First-principles data

rev-vdW-DF2 predicts that the band of the Si-O stretch of OH bonded to Ga and Si (one mode per cell) at the reacting site before the step Ga-O-H* + HfCl4 → Ga-O-HfCl3* + HCl (earlier: GaMe3 binds at O-H and loses Me as CH4, then H2O replaces the grafted group's Me with OH, releasing CH4 (twice)) on OH-terminated α-cristobalite SiO₂(101) with 4.9 single Si-OH groups per nm² (cell area 1.6 nm²) (remark: such values missed their lab check in r2SCAN+rVV10) has a harmonic wavenumber of 790 cm-1.